DFT results

Crystal & Case & Functional & Remark & per-cell infrared absorption intensity for light polarized normal to the surface [km/mol] \\
\hline
β-Si$_3$N$_4$(0001) functionalized with NH$_2$ at 6.0/nm² and NH at 6.0/nm² & band of the antisymmetric Si-N stretch of N bonded to Hf and three Si (mixed with the Si-N stretch of NH bonded to Hf and Si; the lower in wavenumber of 2 such; one mode per cell) at the reacting site after the step N-Hf(NH2)(NMe2)2* + NH3 → N-Hf(NH2)2(NMe2)* + HNMe2 (earlier: Hf(NMe2)4 binds at N-H and loses NMe2 as HNMe2, then NH3 replaces the grafted group's NMe2 with NH2, releasing HNMe2), 1.5 nm² supercell & DFT (PBEsol) & not checked against measurements; another conformer than in r2SCAN+rVV10; the product may have lower forms & 47 \\